r²SCAN+D3(BJ) gives Cd substituting for Sn (site 3 of 3) in MgPt2Sn3Sr2 [#8] (1 in 12) a density of states within about 0.4 eV of the Fermi level of 0.385 states/eV per atom.
r²SCAN+SOC predicts that Ta substituting for Hf in ordered Mg0.5Zn0.5Hf0.5Zr0.5 [#99] (1 in 8) has a density of states within about 0.4 eV of the Fermi level of 0.683 states/eV per atom.
GGA-PBEsol predicts that Mo substituting for Rh in VRh3 [Pm-3m] (1 in 24) has a density of states within about 0.4 eV of the Fermi level of 0.768 states/eV per atom.
rev-vdW-DF2 predicts that ordered LaBiO2I0.5Br1.5 [#107] has a median energy of the optical transitions of 5.665 eV and an energy of mixing from LaBiO2I2 and LaBiO2Br2 in the P4mm structure of 17.17 meV/atom.
HSE predicts that N substituting for Se in GaLa5Se4 [#87] (1 in 12) has a density of states within about 0.4 eV of the Fermi level of 0.307 states/eV per atom.
r²SCAN predicts that C substituting for B in As5BGa2In2 [#119] (1 in 5) (remark: doubtful) has a substitution energy of 2.88 eV.
GGA-PBEsol predicts that C4NbSiTi2 [#6] (remark: doubtful: the cells may differ in a second way, such as a distortion that only some of them made, so their differences needn't come from the stated change) has a density of states within about 0.4 eV of the Fermi level of 0.368 states/eV per atom.
HSE06+D3(BJ) predicts that V substituting for Sn (site 1 of 4) in Sn4S3SeTe4 [P3m1] (1 in 12) has a density of states within about 0.4 eV of the Fermi level of 0.205 states/eV per atom.
r²SCAN0 predicts that Cr substituting for Mo in MoO5Sr2 [#12] (1 in 4) has a computed widest gap near the Fermi level of 3.458 eV and a computed gap between filled and empty levels of 3.458 eV.
WC gives CaSn2Zn2(100) [#139] (9.0 Å film) a density of states within about 0.2 eV of the Fermi level of 0.427 states/eV per atom.
HSE06+D3 gives a two-dimensional crystal of Se4SnZr [#13] (1 layer) an electron affinity of 5.37 eV.
GGA-PBEsol predicts that a (100)-oriented film of CrRh3 (about 8 Å thick, with V for the outermost Cr) has a work function of 4.94 eV.
HSE predicts that a (010)-oriented film of Au4CuGa (about 11 Å thick ({001} on the underlying tetragonal axes), with Ag for the outermost Au) (remark: doubtful) has a density of states within about 0.2 eV of the Fermi level of 0.303 states/eV per atom.
GGA-PBEsol predicts that a neutral O monovacancy (next to 2 Ti) in barium titanium oxide (BaTiO3) [#6] (30-atom cell, from the pure elements) (remark: doubtful: the cell, or its vacuum, may be too small for this result) has a formation energy of 5.50 eV.
r²SCAN+rVV10 gives P substituting for Se (next to 3 Cd and 1 Zn) in ordered Cd0.375Zn0.625S0.625Se0.375 [#6] (1 in 6) (remark: doubtful: the moment doesn't fit the electron count, so bands are partly filled on this k-mesh) a net spin moment of the cell of 0.778 μB and a largest spin moment on one atom of 0.240 μB.
r²SCAN gives Rb2Te5(001) [#12] (10.2 Å film) an ionization potential of 3.45 eV.